DFT results

ordered Sn0.5Si1.5GeC [Cm] was studied in PET-OMat-S (machine-learned potential), where its ΔH_f equals 0.30 eV atom⁻¹.
Within WC, MgGeN2 [P3m1] (remark: doubtful: it includes the strain energy of another functional's geometry) is found to have a ΔH_f of -0.49 eV atom⁻¹.
the barium aluminum zirconium oxide BaAl2ZrO6 [Imm2] was studied in LDA (remark: doubtful: it includes the strain energy of another functional's geometry), where its ΔH_f equals -3.32 eV atom⁻¹.
Within MACE-MPA-0 (machine-learned potential), the bismuth oxide BiO2 [I4_1/amd] is found to have a ΔH_f of -1.15 eV atom⁻¹.
Within r²SCAN+D3(BJ), AsClCuGa [R3m] (remark: doubtful: it includes the strain energy of another functional's geometry) is found to have a ΔH_f of -0.10 eV atom⁻¹.
Within r2SCAN, AuHg [P63/mmc] is found to have a ΔH_f of -0.01 eV atom⁻¹.
Within LAK, Cd3S2Se [I-4m2] is found to have a ΔH_f of -0.91 eV atom⁻¹.
Within revPBE, 3C-CSi [F-43m] (remark: doubtful: it includes the strain energy of another functional's geometry) is found to have a ΔH_f of -0.27 eV atom⁻¹. When it is measured, the formation enthalpy is -62.7 kJ/mol (3C, 298 K).